Crystal  Space group  Case  Theory  Remark  Specific surface energy [J/m2]  experimental value
WInO4(001) surface  P2_1/c, No. 14  t_film = 10.6 Å  HSE12s+SOC  doubtful: it includes the strain energy of another functional's geometry  0.42  -
SrScPt2Zn(100) surface  I-4m2, No. 119  t_film = 6.3 Å  PET-MAD-S 1.6 (machine-learned potential)  -  1.17  -
AgIn5(010) surface  Cmmm, No. 65  t_film = 13.1 Å  r2SCAN-L  doubtful: it includes the strain energy of another functional's geometry  0.28  -
TaNb4Si3  I4/mcm  (101) surface, 9.0 Å film  BEEF-vdW  doubtful: it includes the strain energy of another functional's geometry  2.34  -
rutile TiO2(110) surface  -  t_film = 13.0 Å  SCAN  doubtful: it includes the strain energy of another functional's geometry  0.69  TiO2 (rutile, P42/mnm): mean surface energy 2.2 J/m² (calorimetry)
Sc3RuPd2(110) surface  P4/mmm, No. 123  t_film = 9.1 Å  r2SCAN  -  1.61  -
VGaO3(10-10) surface  P6_3/mmc, No. 194  t_film = 10.9 Å  r2SCAN  doubtful  1.33  -
MgAu2Bi(110) surface  P4/mmm, No. 123  t_film = 7.3 Å  HSE12s  doubtful: it includes the strain energy of another functional's geometry  0.55  -
Zr3CoBi(001) surface  P2_1/m, No. 11  t_film = 13.9 Å  HSEsol  doubtful: it includes the strain energy of another functional's geometry  1.37  -
CoPtNi2(100) surface  I4/mmm, No. 139  t_film = 3.6 Å  PBEsol+SOC  -  2.51  -
AlB2As3  I-4m2  (100) surface, 3.5 Å film  HSE06  doubtful: it includes the strain energy of another functional's geometry  0.68  -
BaAl2Te4(100) surface  P4/nbm, No. 125  t_film = 16.9 Å  r2SCAN+D3(BJ)  doubtful: it includes the strain energy of another functional's geometry  0.32  -
Ca2GaSi(010) surface  Amm2, No. 38  t_film = 13.2 Å  r2SCAN  -  1.04  -
ε1-Cu3Ge(001) surface  Pmmn, No. 59  t_film = 13.5 Å  HSE06  doubtful: it includes the strain energy of another functional's geometry  0.99  -
TaRh3(10-10) surface  P6_3/mmc, No. 194  t_film = 9.5 Å  PET-OMat-S (machine-learned potential)  -  2.49  -
SrPd4Bi2(001) surface  P4_2/mnm, No. 136  t_film = 10.9 Å  HSE06  doubtful: it includes the strain energy of another functional's geometry  0.92  -
ScPtNiGa  P63mc  (10-10) surface, 14.4 Å film  r2SCAN  -  2.01  -
ordered Cd0.8Zn0.2S(11-20) surface  R3m, No. 160  t_film = 8.1 Å  PET-OMat-S+D3(BJ) (machine-learned potential)  -  0.53  -
BeZn2Te3(100) surface  Imm2, No. 44  t_film = 8.4 Å  PBEsol  -  0.37  -
ThCu2P2(11-20) surface  P-3m1, No. 164  t_film = 4.0 Å  r2SCAN+SOC  doubtful: it includes the strain energy of another functional's geometry  1.01  -
Fe(10-10) surface  P6/mmm, No. 191  t_film = 4.5 Å  SCAN+rVV10  doubtful: it includes the strain energy of another functional's geometry  1.50  Fe (phase not stated): mean surface energy 1.95 J/m² (crystal-vapor)
MoRuGe4(010) surface  P2_1/m, No. 11  t_film = 7.0 Å  PBEsol  -  1.50  -
AgIn8(101) surface  I4/mmm, No. 139  t_film = 8.2 Å  BLYP  doubtful: it includes the strain energy of another functional's geometry  0.05  -
ordered Cd0.5Zn0.5S(100) surface  P-4m2, No. 115  t_film = 17.7 Å  LDA+U  doubtful: it includes the strain energy of another functional's geometry  0.56  -